Simulation summary

| Crystal | Case | Method | Remark | Length of the H atom's shortest bond, to Ta [Å] |
|---|---|---|---|---|
| H_i in a supercell of m-HfO$_2$(001) between TaN(001) electrode slabs | located in the electrode at a distance of 3.3 Å from interface #1, areal concentration 7.5×10¹³ cm⁻² | DFT-r2SCAN | one site in one model | 1.83 |